Computed values

DFT-r2SCAN predicts that an O atom (bonded to 3 In; 3.96 Å from the defect) at an O vacancy holding two H (charge 0; as two H on metals; the missing O was bonded to 4 In; nearest metals In at 2.1 Å, In at 2.2 Å, In at 2.4 Å, In at 2.9 Å and In at 3.9 Å) in non-crystalline In$_2$O$_3$ (remark: not checked against measurements; a learned potential made the glass; with the core hole its sign may differ) has an O 1s binding energy shift without final-state effects, relative to the O average in the defect-free film of -0.37 eV and a change in the atom's initial-state O 1s binding energy on introducing the defect of -0.16 eV.

DFT-r2SCAN predicts that an O atom (bonded to 1 Ga and 3 Zn; 3.69 Å from the defect) at an O vacancy (charge +2; the missing O was bonded to 4 Zn; nearest metals Zn at 2.4 Å, Zn at 2.5 Å, Zn at 2.7 Å, Zn at 2.8 Å and Zn at 3.2 Å) in amorphous gallium zinc oxide with an atomic Ga:Zn ratio of 1:2 (remark: not checked against measurements; a learned potential made the glass; without the cell's charged background, about 0.2 eV higher per unit of positive charge; with the core hole its sign may differ) has an O 1s binding energy shift without final-state effects, relative to the O average in the defect-free film of 0.23 eV and a change in the atom's initial-state O 1s binding energy on introducing the defect of -0.08 eV.

DFT-r2SCAN predicts that an O atom (bonded to 1 In, 1 Ga and 1 Zn; 3.32 Å from the defect) at an O vacancy holding one H (charge +1; as H on metal; the missing O was bonded to 1 In, 1 Ga and 1 Zn; nearest metals Ga at 1.9 Å, Zn at 1.9 Å, In at 2.2 Å, Ga at 3.5 Å and Ga at 3.5 Å) in non-crystalline InGaZnO$_4$ formed by cooling at 3 kelvin per picosecond (remark: not checked against measurements; a learned potential made the glass; without the cell's charged background, about 0.2 eV higher per unit of positive charge; with the core hole its sign may differ) has an O 1s binding energy shift without final-state effects, relative to the O average in the defect-free film of -0.24 eV and a change in the atom's initial-state O 1s binding energy on introducing the defect of 0.15 eV.

DFT-r2SCAN gives an O atom (bonded to 3 Ga; 2.97 Å from the defect) at interstitial H (charge -1; as H on metal; nearest metals Ga at 1.5 Å, Zn at 2.2 Å, Ga at 2.7 Å, Ga at 3.0 Å and Ga at 3.3 Å) in amorphous gallium zinc oxide with an atomic Ga:Zn ratio of 5:1 (remark: not checked against measurements; a learned potential made the glass; usually not the lowest form at this charge; includes a lasting rearrangement of the glass; without the cell's charged background, about 0.2 eV higher per unit of positive charge; with the core hole its sign may differ) an O 1s binding energy shift without final-state effects, relative to the O average in the defect-free film of 0.04 eV and a change in the atom's initial-state O 1s binding energy on introducing the defect of 0.02 eV.

DFT-r2SCAN gives an O atom (bonded to 3 In and 1 Zn; 3.13 Å from the defect) at interstitial H (charge -1; as a hydroxyl; nearest metals Zn at 2.6 Å, In at 2.6 Å, In at 2.9 Å, In at 2.9 Å and In at 3.0 Å) in amorphous 2:1:2 indium-gallium-zinc oxide (remark: not checked against measurements; a learned potential made the glass; it may ionize in a larger cell; metals trap two of the electrons, and in HSE06 such forms are almost never as stable as charge +1; without the cell's charged background, about 0.2 eV higher per unit of positive charge; with the core hole its sign may differ) an O 1s binding energy shift without final-state effects, relative to the O average in the defect-free film of -0.18 eV and a change in the atom's initial-state O 1s binding energy on introducing the defect of -0.33 eV.

DFT-r2SCAN gives an O atom (bonded to 1 In and 3 Zn; 3.04 Å from the defect) at interstitial H (charge +1; as a hydroxyl; nearest metals In at 2.7 Å, In at 2.8 Å, Zn at 2.8 Å, Zn at 2.8 Å and Ga at 3.1 Å) in amorphous 2:1:3 indium-gallium-zinc oxide (remark: not checked against measurements; a learned potential made the glass; includes a lasting rearrangement of the glass; without the cell's charged background, about 0.2 eV higher per unit of positive charge; with the core hole its sign may differ) an O 1s binding energy shift without final-state effects, relative to the O average in the defect-free film of 0.21 eV and a change in the atom's initial-state O 1s binding energy on introducing the defect of 0.06 eV.

DFT-r2SCAN predicts that an O atom (neighbours Ga at 1.91 Å (which has 6 O), In at 2.06 Å (5 O), In at 2.12 Å (6 O)) in amorphous indium gallium oxide with an atomic In:Ga ratio of 2:1 (defect-free, melt-quenched sample 5) (remark: not checked against measurements; a learned potential made the glass) has an O 1s binding energy shift without final-state effects, relative to the O average in the defect-free film of -0.53 eV.

DFT-r2SCAN predicts that an O atom (bonded to 2 Ga and 1 Zn; 3.37 Å from the defect) at an O vacancy holding two H (charge 0; as two H on metals; the missing O was bonded to 2 Ga and 1 Zn; nearest metals Ga at 1.7 Å, Zn at 2.6 Å, Ga at 2.6 Å, Ga at 3.1 Å and Ga at 3.1 Å) in amorphous 1:2:1 indium-gallium-zinc oxide (remark: not checked against measurements; a learned potential made the glass; includes a lasting rearrangement of the glass; with the core hole its sign may differ) has an O 1s binding energy shift without final-state effects, relative to the O average in the defect-free film of 0.05 eV and a change in the atom's initial-state O 1s binding energy on introducing the defect of 0.17 eV.

DFT-r2SCAN predicts that an O atom (bonded to 1 In and 1 Ga; 2.86 Å from the defect) at an O vacancy (charge +2; the missing O was bonded to 4 In; nearest metals In at 2.2 Å, In at 2.5 Å, In at 2.6 Å, In at 2.7 Å and In at 3.1 Å) in amorphous 3:1:1 indium-gallium-zinc oxide (remark: not checked against measurements; a learned potential made the glass; without the cell's charged background, about 0.2 eV higher per unit of positive charge; with the core hole its sign may differ) has an O 1s binding energy shift without final-state effects, relative to the O average in the defect-free film of -0.50 eV and a change in the atom's initial-state O 1s binding energy on introducing the defect of 0.27 eV.

DFT-r2SCAN predicts that an O atom (bonded to 2 In and 2 Ga; 3.50 Å from the defect) at an O vacancy (charge +2; the missing O was bonded to 3 In; nearest metals In at 2.5 Å, In at 2.6 Å, In at 2.9 Å, Ga at 3.1 Å and In at 3.2 Å) in amorphous indium gallium oxide with an atomic In:Ga ratio of 3:1 (remark: not checked against measurements; a learned potential made the glass; includes a lasting rearrangement of the glass; without the cell's charged background, about 0.2 eV higher per unit of positive charge; with the core hole its sign may differ) has an O 1s binding energy shift without final-state effects, relative to the O average in the defect-free film of 0.42 eV and a change in the atom's initial-state O 1s binding energy on introducing the defect of 0.07 eV.

DFT-r2SCAN predicts that an O atom (neighbours Ga at 1.92 Å (which has 6 O), In at 2.03 Å (4 O), In at 2.20 Å (6 O); 3.03 Å from the defect) at an O vacancy (charge 0; the missing O was bonded to 1 In and 2 Ga; nearest metals In at 1.3 Å, Ga at 1.6 Å, In at 3.5 Å, Ga at 3.5 Å and Ga at 3.5 Å) in amorphous In-Ga oxide (In:Ga = 1:1) (remark: not checked against measurements; a learned potential made the glass; includes a lasting rearrangement of the glass; with the core hole its sign may differ) has an O 1s binding energy shift without final-state effects, relative to the O average in the defect-free film of -0.39 eV and a change in the atom's initial-state O 1s binding energy on introducing the defect of -0.41 eV.

DFT-r2SCAN gives an O atom (bonded to 2 Ga and 1 Zn; 3.07 Å from the defect) at an O vacancy (charge 0; the missing O was bonded to 3 Ga; nearest metals Ga at 2.2 Å, Ga at 2.3 Å, Ga at 2.3 Å, Zn at 2.8 Å and Ga at 3.1 Å) in amorphous 1:4:1 indium-gallium-zinc oxide (remark: not checked against measurements; a learned potential made the glass; includes a lasting rearrangement of the glass; with the core hole its sign may differ) an O 1s binding energy shift without final-state effects, relative to the O average in the defect-free film of 0.19 eV and a change in the atom's initial-state O 1s binding energy on introducing the defect of -0.11 eV.

DFT-r2SCAN gives an O atom (bonded to 2 Ga and 1 Zn; 2.62 Å from the defect) at interstitial H (charge -1; as a hydroxyl; nearest metals Zn at 2.5 Å, Zn at 2.6 Å, Zn at 3.0 Å, Ga at 3.0 Å and Zn at 3.2 Å) in amorphous gallium zinc oxide with an atomic Ga:Zn ratio of 1:1 (remark: not checked against measurements; a learned potential made the glass; metals trap two of the electrons; without the cell's charged background, about 0.2 eV higher per unit of positive charge; with the core hole its sign may differ) an O 1s binding energy shift without final-state effects, relative to the O average in the defect-free film of 0.24 eV and a change in the atom's initial-state O 1s binding energy on introducing the defect of 0.01 eV.

DFT-r2SCAN predicts that an O atom (bonded to 3 Ga; 2.75 Å from the defect) at an O vacancy (charge 0; the missing O was bonded to 3 Ga; nearest metals Ga at 1.4 Å, Ga at 1.7 Å, Ga at 2.5 Å, Ga at 3.3 Å and Ga at 3.4 Å) in non-crystalline Ga$_2$O$_3$ (remark: not checked against measurements; a learned potential made the glass; with the core hole its sign may differ) has an O 1s binding energy shift without final-state effects, relative to the O average in the defect-free film of 0.15 eV and a change in the atom's initial-state O 1s binding energy on introducing the defect of -0.19 eV.

DFT-r2SCAN predicts that an O atom (of a hydroxyl; neighbours In at 2.14 Å (which has 5 O), In at 2.15 Å (6 O); H at 1.000 Å; 1.0 Å from the defect) at interstitial H (charge -1; as a hydroxyl; nearest metals In at 2.6 Å, In at 2.7 Å, In at 2.7 Å, In at 3.0 Å and In at 3.1 Å) in amorphous In-Zn oxide (In:Zn = 5:1) (remark: not checked against measurements; a learned potential made the glass; it may ionize in a larger cell; metals trap two of the electrons, and in HSE06 such forms are almost never as stable as charge +1; includes a lasting rearrangement of the glass; without the cell's charged background, about 0.2 eV higher per unit of positive charge; with the core hole its sign may differ) has an O 1s binding energy shift without final-state effects, relative to the O average in the defect-free film of -0.34 eV and a change in the atom's initial-state O 1s binding energy on introducing the defect of -0.02 eV.

DFT-r2SCAN gives an O atom (bonded to 3 In and 1 Zn; 3.15 Å from the defect) at an O vacancy with one H 2.6 Å away (charge -1; as H on metal; the missing O was bonded to 2 In and 2 Zn; the metals nearest to the vacant site are Zn at 1.6 Å, In at 1.9 Å, In at 2.1 Å, Zn at 2.5 Å and Zn at 3.5 Å) in amorphous In-Ga-Zn oxide (In:Ga:Zn = 2:1:1) (remark: not checked against measurements; a learned potential made the glass; metals trap two of the electrons, and in HSE06 such forms are almost never as stable as charge +1; without the cell's charged background, about 0.2 eV higher per unit of positive charge; with the core hole its sign may differ) an O 1s binding energy shift without final-state effects, relative to the O average in the defect-free film of 0.41 eV and a change in the atom's initial-state O 1s binding energy on introducing the defect of 0.31 eV.

DFT-r2SCAN gives an O atom (bonded to 1 In and 2 Ga; 3.90 Å from the defect) at interstitial H (charge -1; as a hydroxyl; nearest metals Ga at 2.4 Å, In at 2.7 Å, Ga at 2.8 Å, Ga at 3.1 Å and Ga at 3.2 Å) in amorphous indium gallium oxide with an atomic In:Ga ratio of 1:2 (remark: not checked against measurements; a learned potential made the glass; metals trap two of the electrons, and in HSE06 such forms are almost never as stable as charge +1; includes a lasting rearrangement of the glass; without the cell's charged background, about 0.2 eV higher per unit of positive charge; with the core hole its sign may differ) an O 1s binding energy shift without final-state effects, relative to the O average in the defect-free film of 0.02 eV and a change in the atom's initial-state O 1s binding energy on introducing the defect of -0.01 eV.

DFT-r2SCAN gives an O atom (bonded to 3 In and 1 Zn; 3.45 Å from the defect) at interstitial H (charge -1; as a hydroxyl; nearest metals Ga at 2.3 Å, Zn at 2.4 Å, In at 2.7 Å, Zn at 2.8 Å and In at 2.9 Å) in amorphous 5:1:3 indium-gallium-zinc oxide (remark: not checked against measurements; a learned potential made the glass; it may ionize in a larger cell; metals trap two of the electrons, and in HSE06 such forms are almost never as stable as charge +1; includes a lasting rearrangement of the glass; without the cell's charged background, about 0.2 eV higher per unit of positive charge; with the core hole its sign may differ) an O 1s binding energy shift without final-state effects, relative to the O average in the defect-free film of 0.14 eV and a change in the atom's initial-state O 1s binding energy on introducing the defect of 0.23 eV.

DFT-r2SCAN predicts that an O atom (bonded to 2 Ga and 2 Zn; 2.88 Å from the defect) at an O vacancy (charge 0; the missing O was bonded to 1 Ga and 2 Zn; nearest metals Zn at 1.6 Å, Zn at 1.6 Å, Ga at 1.6 Å, Zn at 3.2 Å and Zn at 3.4 Å) in amorphous gallium zinc oxide with an atomic Ga:Zn ratio of 1:5 (remark: not checked against measurements; a learned potential made the glass; with the core hole its sign may differ) has an O 1s binding energy shift without final-state effects, relative to the O average in the defect-free film of 0.06 eV and a change in the atom's initial-state O 1s binding energy on introducing the defect of 0.02 eV.

DFT-r2SCAN predicts that an O atom (bonded to 3 Ga; 3.78 Å from the defect) at interstitial H (charge -1; as a hydroxyl; nearest metals Ga at 2.4 Å, Zn at 2.6 Å, In at 2.8 Å, Ga at 3.0 Å and Ga at 3.1 Å) in amorphous 2:3:1 indium-gallium-zinc oxide (remark: not checked against measurements; a learned potential made the glass; metals trap two of the electrons, and in HSE06 such forms are almost never as stable as charge +1; includes a lasting rearrangement of the glass; without the cell's charged background, about 0.2 eV higher per unit of positive charge; with the core hole its sign may differ) has an O 1s binding energy shift without final-state effects, relative to the O average in the defect-free film of 0.29 eV and a change in the atom's initial-state O 1s binding energy on introducing the defect of -0.18 eV.

DFT-r2SCAN predicts that an O atom (bonded to 2 Ga and 1 Zn; 2.87 Å from the defect) at interstitial H (charge +1; as a hydroxyl; nearest metals Ga at 2.3 Å, Zn at 2.6 Å, Zn at 2.6 Å, Ga at 3.1 Å and Zn at 3.1 Å) in amorphous gallium zinc oxide with an atomic Ga:Zn ratio of 2:1 (remark: not checked against measurements; a learned potential made the glass; without the cell's charged background, about 0.2 eV higher per unit of positive charge; with the core hole its sign may differ) has an O 1s binding energy shift without final-state effects, relative to the O average in the defect-free film of -0.15 eV and a change in the atom's initial-state O 1s binding energy on introducing the defect of 0.07 eV.

DFT-r2SCAN gives an O atom (bonded to 4 In; 2.90 Å from the defect) at an O vacancy (charge 0; the missing O was bonded to 2 In and 1 Ga; nearest metals Ga at 1.5 Å, In at 1.6 Å, In at 2.3 Å, In at 3.2 Å and In at 3.5 Å) in amorphous 10:1:1 indium-gallium-zinc oxide (remark: not checked against measurements; a learned potential made the glass; with the core hole its sign may differ) an O 1s binding energy shift without final-state effects, relative to the O average in the defect-free film of 0.15 eV and a change in the atom's initial-state O 1s binding energy on introducing the defect of -0.11 eV.

DFT-r2SCAN predicts that an O atom (neighbours Ga at 1.83 Å (which has 4 O), Ga at 1.92 Å (3 O), In at 2.14 Å (6 O); 3.02 Å from the defect) at an O vacancy holding one H (charge -1; as H on metal; the missing O was bonded to 1 In and 2 Ga; nearest metals Ga at 1.3 Å, Ga at 1.8 Å, In at 2.4 Å, Ga at 3.1 Å and Ga at 3.6 Å) in amorphous indium gallium oxide with an atomic In:Ga ratio of 1:5 (remark: not checked against measurements; a learned potential made the glass; the structure isn't a minimum in HSE06; it may ionize in a larger cell; metals trap two of the electrons, and in HSE06 such forms are almost never as stable as charge +1; without the cell's charged background, about 0.2 eV higher per unit of positive charge; with the core hole its sign may differ) has an O 1s binding energy shift without final-state effects, relative to the O average in the defect-free film of -0.85 eV and a change in the atom's initial-state O 1s binding energy on introducing the defect of -0.50 eV.

DFT-r2SCAN gives an O atom (of a hydroxyl; neighbours In at 2.23 Å (which has 5 O), In at 2.24 Å (6 O), In at 2.27 Å (6 O); H at 0.987 Å; 0.99 Å from the defect) at two interstitial H from a split H2 (charge 0; as one H on metal and a hydroxyl; the metals nearest to either H are In at 1.8 Å, In at 2.6 Å, In at 2.6 Å, In at 2.6 Å and In at 2.7 Å) in amorphous 4:1:1 indium-gallium-zinc oxide (remark: not checked against measurements; a learned potential made the glass; with the core hole its sign may differ) an O 1s binding energy shift without final-state effects, relative to the O average in the defect-free film of 1.29 eV and a change in the atom's initial-state O 1s binding energy on introducing the defect of 1.65 eV.

DFT-r2SCAN predicts that an O atom (bonded to 4 Zn; 3.76 Å from the defect) at interstitial H (charge -1; as a hydroxyl; nearest metals Zn at 2.2 Å, Zn at 2.2 Å, Zn at 2.6 Å, In at 2.7 Å and In at 2.9 Å) in amorphous indium zinc oxide with an atomic In:Zn ratio of 1:2 (remark: not checked against measurements; a learned potential made the glass; it may ionize in a larger cell; metals trap two of the electrons, and in HSE06 such forms are almost never as stable as charge +1; without the cell's charged background, about 0.2 eV higher per unit of positive charge; with the core hole its sign may differ) has an O 1s binding energy shift without final-state effects, relative to the O average in the defect-free film of 0.41 eV and a change in the atom's initial-state O 1s binding energy on introducing the defect of 0.08 eV.

DFT-r2SCAN predicts that an O atom (neighbours In at 2.06 Å (which has 5 O), In at 2.17 Å (6 O), In at 2.20 Å (5 O), In at 2.27 Å (5 O); 2.39 Å from the defect) at an O vacancy holding one H (charge +1; as H on metal; the missing O was bonded to 4 In; nearest metals In at 1.9 Å, In at 2.1 Å, In at 2.4 Å, In at 2.6 Å and In at 3.3 Å) in amorphous indium zinc oxide with an atomic In:Zn ratio of 2:1 (remark: not checked against measurements; a learned potential made the glass; without the cell's charged background, about 0.2 eV higher per unit of positive charge; with the core hole its sign may differ) has an O 1s binding energy shift without final-state effects, relative to the O average in the defect-free film of 0.42 eV and a change in the atom's initial-state O 1s binding energy on introducing the defect of 0.44 eV.

DFT-r2SCAN gives an O atom (bonded to 3 Zn; to 4 Zn without the defect; 2.98 Å from the defect) at interstitial H (charge -1; as H on metal; nearest metals Zn at 1.6 Å, Zn at 1.7 Å, Zn at 2.4 Å, Zn at 2.5 Å and In at 3.1 Å) in amorphous indium zinc oxide with an atomic In:Zn ratio of 1:5 (remark: not checked against measurements; a learned potential made the glass; usually not the lowest form at this charge; without the cell's charged background, about 0.2 eV higher per unit of positive charge; with the core hole its sign may differ) an O 1s binding energy shift without final-state effects, relative to the O average in the defect-free film of -1.16 eV and a change in the atom's initial-state O 1s binding energy on introducing the defect of -0.53 eV.

DFT-r2SCAN predicts that an O atom (bonded to 3 In and 1 Ga; 3.58 Å from the defect) at an O vacancy holding two H (charge 0; as two H on metals; the missing O was bonded to 1 In and 2 Zn; nearest metals Zn at 1.9 Å, In at 2.1 Å, Zn at 2.1 Å, Zn at 2.8 Å and Zn at 3.0 Å) in amorphous 5:1:6 indium-gallium-zinc oxide (remark: not checked against measurements; a learned potential made the glass; includes a lasting rearrangement of the glass; with the core hole its sign may differ) has an O 1s binding energy shift without final-state effects, relative to the O average in the defect-free film of 0.16 eV and a change in the atom's initial-state O 1s binding energy on introducing the defect of -0.02 eV.

DFT-r2SCAN gives an O atom (bonded to 1 Ga and 2 Zn; 3.74 Å from the defect) at interstitial H (charge +1; as a hydroxyl; nearest metals Zn at 2.4 Å, Zn at 2.4 Å, Zn at 2.6 Å, Ga at 2.8 Å and Zn at 2.8 Å) in amorphous 1:3:6 indium-gallium-zinc oxide (remark: not checked against measurements; a learned potential made the glass; includes a lasting rearrangement of the glass; without the cell's charged background, about 0.2 eV higher per unit of positive charge; with the core hole its sign may differ) an O 1s binding energy shift without final-state effects, relative to the O average in the defect-free film of -0.18 eV and a change in the atom's initial-state O 1s binding energy on introducing the defect of 0.40 eV.